DFT results

TM gives tetragonal Mg2AgGaTe4 [I-42m] (+4.5% axial strain in the [001] direction) a volume of 31.7 Å³/atom.
DFT (PBEsol) predicts that BaMg2P2O8 [R-3] has an elastic Debye temperature of 518.2 K.